| Formula | Space group | Theory | Result |
|---|---|---|---|
| La5Ti5O17 (lanthanum titanium oxide) | Pnnm | r2SCAN+U | d_NN(Ti–O) 1.81 angstrom; d_NN(La–O) 2.42 angstrom |
| Tl2AcPu3O12 (thallium actinium plutonium oxide) | C2/m | r2SCAN+U | d_NN(Pu–O) 1.83 angstrom; d_NN(Tl–O) 2.63 angstrom; d_NN(Ac–O) 2.66 angstrom |
| W2SrSi2C | P4/mmm | r²SCAN | d_NN(W–C) 2.10 angstrom; minimum Si–Si interatomic distance 2.52 angstrom; d_NN(Sr–C) 2.80 angstrom |
| K4Tb3TmSe8 (potassium terbium thulium selenide) | R-3m | r2SCAN+rVV10 | d_NN(Tm–Se) 2.85 angstrom; d_NN(Tb–Se) 2.88 angstrom; d_NN(K–Se) 3.26 angstrom |
| Ta-Ru compound TaRu3 | Imm2 | r²SCAN | d_NN(Ta–Ru) 2.67 angstrom; minimum Ru–Ru interatomic distance 2.70 angstrom |
| MnGaAm3S7 (manganese gallium americium sulfide) | P63 | r²SCAN | d_NN(Ga–S) 2.26 angstrom; d_NN(Mn–S) 2.48 angstrom; d_NN(Am–S) 2.82 angstrom |
| Sc-Zr-Al compound ScZr5Al2 | Pbam | r²SCAN | d_NN(Zr–Al) 3.07 angstrom; minimum Zr–Zr interatomic distance 3.08 angstrom; d_NN(Sc–Al) 3.09 angstrom |
| Hf6In2S (hafnium indium sulfide) | Fm-3m | r²SCAN | d_NN(Hf–S) 2.47 angstrom; d_NN(Hf–In) 3.25 angstrom |